DFT results

crystal, symmetry, system, method, result, experimental value
Ti8Nb4Ge8H, "Pm, no. 6", treated as non-magnetic, DFT-r2SCAN, mass density 6.83 g/cm^3; cohesive energy 5.28 eV atom⁻¹; D(EF) 0.323 per eV per atom, -
CaZnSi, "P6_3/mmc, no. 194", -, r²SCAN+rVV10, mass density 3.56 g/cm^3; E_compound − E_competing phases -52 meV/atom; cohesive energy 3.44 eV atom⁻¹; D(EF) 0.13 per eV per atom, -
ZnNi2O4, "I4_1/a, no. 88", -, r²SCAN+U, mass density 5.95 g/cm^3; E_compound − E_competing phases -20 meV/atom, -
W15Mo16Pd, "F-43m, no. 216", -, DFT-r2SCAN, mass density 14.51 g/cm^3; E_compound − E_competing phases 46 meV/atom; cohesive energy 6.64 eV atom⁻¹; D(EF) 0.56 per eV per atom, -
Cs2SiB4O9, "C2, no. 5", -, DFT-r2SCAN, mass density 3.52 g/cm^3; E_compound − E_competing phases -10 meV/atom; cohesive energy 6.16 eV atom⁻¹, -
NiAs-type ScTe, P63/mmc, -, DFT-r2SCAN, mass density 5.57 g/cm^3; cohesive energy 4.48 eV atom⁻¹; D(EF) 0.686 per eV per atom, "density = 5.65 g/cm³ (hexagonal, 298 K)"
Sn5Se6, R-3m, -, r²SCAN+rVV10, mass density 6.07 g/cm^3; E_compound − E_competing phases 43 meV/atom; cohesive energy 3.47 eV atom⁻¹; D(EF) 0.37 per eV per atom, -
CdIn2SiN4, "I-42m, no. 121", -, DFT-r2SCAN, mass density 6.51 g/cm^3; E_compound − E_competing phases 34 meV/atom; cohesive energy 4.10 eV atom⁻¹, -
Sc4V2O9, "P-3c1, no. 165", -, r²SCAN+U, mass density 4.21 g/cm^3; E_compound − E_competing phases 48 meV/atom, -
LiMgCuAl, "F-43m, no. 216", -, DFT-r2SCAN, mass density 3.46 g/cm^3; E_compound − E_competing phases 5 meV/atom; cohesive energy 2.90 eV atom⁻¹; D(EF) 0.23 per eV per atom, -
TiVN, "P4/nmm, no. 129", -, DFT-r2SCAN, mass density 5.69 g/cm^3; E_compound − E_competing phases -17 meV/atom; cohesive energy 6.06 eV atom⁻¹; D(EF) 0.43 per eV per atom, -
MgZn3Se4, "I-42m, no. 121", -, r²SCAN+rVV10, mass density 4.78 g/cm^3; E_compound − E_competing phases 17 meV/atom; cohesive energy 3.18 eV atom⁻¹, -
alpha-gallium germanium telluride, -, -, DFT-r2SCAN, mass density 5.21 g/cm^3; E_compound − E_competing phases -2 meV/atom; cohesive energy 3.29 eV atom⁻¹, "density = 5.46 g/cm³ (rhombohedral, calculated from lattice parameters, X-ray)"
MnFeSi2, "Immm, no. 71", -, DFT-r2SCAN, mass density 5.64 g/cm^3; E_compound − E_competing phases 103 meV/atom; cohesive energy 4.54 eV atom⁻¹; D(EF) 0.45 per eV per atom, -
AlZr4N3, "P6_3/mmc, no. 194", -, r²SCAN+rVV10, mass density 6.37 g/cm^3; E_compound − E_competing phases 24 meV/atom; cohesive energy 6.90 eV atom⁻¹; D(EF) 0.24 per eV per atom, -
L12 ZrAl3, Pm-3m, -, DFT-r2SCAN, mass density 4.19 g/cm^3; E_compound − E_competing phases 24 meV/atom; cohesive energy 4.62 eV atom⁻¹; D(EF) 0.42 per eV per atom, ZrAl3 (I4/mmm): density = 4.098 g/cm³ (X-ray density)